Calculated properties

compound & space group & case & method & remark & result \\
\hline
LaRuCoB2 & #119 & - & DFT-HSE06 & doubtful: it includes the strain energy of another functional's geometry & formation energy -0.44 eV per atom \\
B2 VRu & #221 & hafnium substitutional on ruthenium (Hf_Ru), 12.5% Hf & DFT-r2SCAN & - & lattice constant a 3.014 Å; mean distance from the doped site to its 8 nearest neighbours 2.639 Å; change in volume per atom 2.788 % \\
Mg6FeO8 & Fm-3m & - & DFT (LDA) & - & density of states within about 0.4 eV of the Fermi level 0.268 states/eV per atom; spin polarisation near the Fermi level -99.92 %; largest spin moment on one atom 1.735 μB \\
CdZn4O5 & I-4m2 & Hg substituting for Zn (site 1 of 2), 1 in 20 & DFT-PBEsol & - & substitution energy 2.66 eV \\
PtCu3Zn4 & Pmma & - & DFT-HSE06 & - & density of states within about 0.4 eV of the Fermi level 0.240 states/eV per atom \\
TiPt2Ga & Pmmn & Al substituting for Ga, 1 in 8 & DFT-HSE06 & - & density of states within about 0.4 eV of the Fermi level 0.392 states/eV per atom \\
Ir5Al6 & #71 & - & SevenNet-0 (machine-learned potential) & - & formation energy -0.92 eV per atom \\
CaGa4 & C2/m & - & DFT-HSE06 & - & density of states within about 0.2 eV of the Fermi level 0.133 states/eV per atom \\
Nb2Mo2AlC3 & P63/mmc & P substituting for C (next to 3 Mo and 3 Nb), 16.7% P & DFT-HSE06 & - & density of states within about 0.4 eV of the Fermi level 0.421 states/eV per atom \\
Ca2MgNi2(100) & #71 & 8.3 Å film & DFT-HSE06 & - & density of states within about 0.2 eV of the Fermi level 0.466 states/eV per atom \\
Sc4SiAsS2 & #10 & aluminum substitutional on silicon (AlSi), 1 in 4 & DFT (LDA) & doubtful: it includes the strain energy of another functional's geometry & substitution energy 1.55 eV \\
Y3Zn2Ga & P4/mmm & neutral Y-on-Zn antisite, 24-atom cell & OFR2 & - & density of states within about 0.4 eV of the Fermi level 0.920 states/eV per atom \\
FeCo4Pd3Pt3Cu & #6 & - & HISS & doubtful: the cell isn't fully relaxed & net magnetic moment 1.22 μB per atom \\
K2NaAu3C6 & #12 & - & DFT-PBEsol & - & volume 21.5 Å³ per atom \\
Ti2BN & #63 & - & DFT-PBEsol & - & volume 9.9 Å³ per atom \\
Ga5AlSn & #123 & cadmium substitutional on tin (CdSn), 1 in 4 & DFT-HSE06 & - & density of states within about 0.4 eV of the Fermi level 0.330 states/eV per atom \\
Al5P4Sb & C2/m & - & DFT-PBEsol & - & volume 17.4 Å³ per atom \\
thortveitite-type calcium pyroarsenate(110) & - & 16.6 Å film & DFT-PBEsol & doubtful: the cells may differ in a second way, such as a distortion that only some of them made, so their differences needn't come from the stated change & ionization potential 6.65 eV \\
HfTiGe & #189 & - & PET-OMat-S (machine-learned potential) & without LO-TO splitting & highest zone-center phonon frequency 316 cm⁻¹ \\
FeIr2Ni8(100) & #12 & 12.3 Å film & DFT-PBEsol & - & net magnetic moment 0.81 μB per atom \\
Bi3Se4 & #166 & tin substitutional on bismuth (SnBi) (site 2 of 2), 1 in 12 & PET-OMat-S (machine-learned potential) & doubtful: it includes the strain energy of another functional's geometry & substitution energy -0.67 eV \\
D019 yttrium trialuminide & - & gallium substitutional on aluminum (GaAl), 1 in 18 & LAK & - & density of states within about 0.4 eV of the Fermi level 0.295 states/eV per atom \\
MgInGaTe4 & #82 & neutral gallium antisite on the indium site (GaIn), 35-atom cell & DFT-HSE06 & - & calculated widest gap near the Fermi level 2.160 eV; calculated gap between filled and empty levels 2.160 eV \\
Ca3PdGa3Ge2 & P31m & Al substituting for Ge, 1 in 6 & SOGGA & - & substitution energy 1.22 eV \\
CsRbC2 & Pnma & neutral Cs-on-Rb antisite, 32-atom cell & DD-r2SCANH & - & calculated widest gap near the Fermi level 6.333 eV; calculated gap between filled and empty levels 6.333 eV \\
OsGa2 & #70 & - & HISS & - & calculated smallest direct gap 1.756 eV \\
NiAl3 & Pmmm & Cu substituting for Ni, 1 in 8 & DFT-PBEsol & - & density of states within about 0.4 eV of the Fermi level 0.398 states/eV per atom \\
La2Ir4CuGa3 & #115 & neutral lanthanum antisite on the gallium site (LaGa) (4-fold site), 30-atom cell & DFT-PBEsol & - & density of states within about 0.4 eV of the Fermi level 0.451 states/eV per atom \\
Zn2GeTe4 & C2 & - & GW (G0W0@PBEsol) & - & calculated band gap 0.66 eV \\
NbW4Mo2 & Fmm2 & - & DFT-PBEsol & - & bulk modulus 288 GPa \\
Ca3YAu4 & Im-3m & - & WC & - & density of states within about 0.4 eV of the Fermi level 0.637 states/eV per atom \\
CuAl7 & #8 & germanium substitutional on aluminum (GeAl) (next to 8 Al and 4 Cu), 1 in 42 & DFT (LDA) & - & density of states within about 0.4 eV of the Fermi level 0.343 states/eV per atom \\